Compound, Symmetry, Functional, Calculated band gap [eV]
NaCdAs, Pnma, r2SCAN, 0.09
Ba₇Gd₆NiTe₁₂, "R3̄, No. 148", HSE06, 0.45
Zn₃TeSe₂O₄, "P1, No. 1", r2SCAN+rVV10, 0.45
Mn₂TeCl₂, "I4̄m2, No. 119", HSE06, 3.25
Nb₃Rh₂As₂, "Pbam, No. 55", r2SCAN+rVV10, 0.00
AgBI₄, "Cmcm, No. 63", HSE06, 2.31
K₃BiO₄, "P2/c, No. 13", HSE06, 2.53
Ge₂V₃S₆, "R3̄, No. 148", r2SCAN, 1.19
Ru₂O₅, "Cmmm, No. 65", r2SCAN, 0.00
Y₉C, "C222₁, No. 20", r2SCAN, 0.00
Rh₂Pd₃Bi₄, "Amm2, No. 38", r2SCAN+rVV10, 0.00
KBiTc₂O₆, "R3, No. 146", HSE06, 2.33